DFT results

Crystal; Space group; Functional; ΔEf [eV/atom]
TlSeO2F; P21/m; PBEsol; -1.11